{"compound": "Li₂LuAlO₄", "space_group": "I4̄2m", "method": "WC", "remark": "doubtful: it includes the strain energy of another functional's geometry", "formation energy per atom [eV/atom]": -2.93}
{"compound": "YGaO₂Se", "space_group": "P4mm", "method": "DFT (LDA)", "theoretical energy gap [eV]": 0.82}
{"compound": "TiTa₂Mo₆", "space_group": "P3̄1m", "method": "DFT-PBEsol", "min. optical phonon freq. at Γ (imag. as negative) [cm-1]": 117.5, "300 K lattice-scattering resistivity in the basal plane [uOhm cm]": 7.848, "phonon contribution to the c-axis resistivity at 300 K [uOhm cm]": 6.763, "electron-phonon coupling constant λ": 0.337, "electron mean free path at 300 K [nm]": 11.31}
{"compound": "NaLa₂TaO₆", "space_group": "P2₁/c", "method": "BEEF-vdW", "theoretical energy gap [eV]": 3.92}
{"compound": "Al₂ZnSnN₄", "space_group": "Pm", "system": "using the Sc₂ZnSnN₄ cell parameters", "method": "DFT-PBEsol", "mean nearest-neighbor separation [Å]": 1.992, "mean distance between the aluminum site and the 4 closest atoms [Å]": 2.036}
{"compound": "Al₂NP", "space_group": "Pmc2₁", "system": "-1.5% [010] uniaxial strain", "method": "DFT-PBEsol", "mean atomic volume [Å^3/atom]": 14.6}
{"compound": "TiSSe", "space_group": "Pnma", "method": "DFT-HSE06", "theoretical energy gap [eV]": 0.53}
{"compound": "α-magnesium sesquicarbide", "method": "DFT-r2SCAN", "min. optical phonon freq. at Γ (imag. as negative) [cm-1]": 109.6, "⟨ε_∞⟩": 5.148, "direction-averaged n(0)": 2.269}
{"compound": "diantimony pentoxide (Sb₂O₅)", "space_group": "Fdd2", "system": "biaxially strained by +1% in the (001) plane", "method": "DFT-r2SCAN", "remark": "without LO-TO splitting", "highest-frequency Γ mode without LO–TO splitting [cm-1]": 898}
{"compound": "Rb2FCl", "space_group": "R-3m", "method": "SevenNet-0 (machine-learned potential)", "formation energy per atom [eV/atom]": -2.30}
{"compound": "rock-salt zinc(II) oxide", "space_group": "Fm3̄m", "system": "-0.5% [111] uniaxial strain", "method": "PBEsol+D4", "strain energy E_s [meV per atom]": 0.168, "uniaxial stress (+ tensile, − compressive) [GPa]": -1.117}
{"compound": "BaBeAsH", "space_group": "P3m1", "method": "GLLB-SC", "theoretical energy gap [eV]": 2.83}